[DFT-r2SCAN] Na₂Mg₂F₇ [Fd3̄m]: mean Bader charge (Na) = 0.91 e, mean Bader charge (Mg) = 1.79 e, mean Bader charge (F) = -0.77 e
[r²SCAN+rVV10] Ba₅Hf₄S₁₃ [I4/mmm]: mean Bader charge (Ba) = 1.55 e, mean Bader charge (Hf) = 2.25 e, mean Bader charge (S) = -1.29 e
[DFT-r2SCAN] Y2ScHf3N6 [C2/m]: mean Bader charge (Y) = 1.80 e, mean Bader charge (Sc) = 1.75 e, mean Bader charge (Hf) = 2.18 e, mean Bader charge (N) = -1.98 e
[DFT-r2SCAN] Y₃Zn [Immm]: mean Bader charge (Zn) = -1.99 e